Simulation summary

Calculations on an O atom (bonded to 2 Ga and 1 Zn; 2.18 Å from the defect) at interstitial H (charge +1; as a hydroxyl; nearest metals Zn at 2.4 Å, In at 2.7 Å, Zn at 2.9 Å, Ga at 3.0 Å and Zn at 3.0 Å) in amorphous InGaZnO4 quenched at 3 K/ps with DFT (r2SCAN) (remark: not checked against measurements; a learned potential made the glass; includes a lasting rearrangement of the glass; without the cell's charged background, about 0.2 eV higher per unit of positive charge; with the core hole its sign may differ) yield an O 1s BE shift (initial state only) vs. mean O BE of the defect-free film of 0.21 eV and an initial-state chemical shift of the O 1s XPS binding energy from the same atom's defect-free value of -0.18 eV.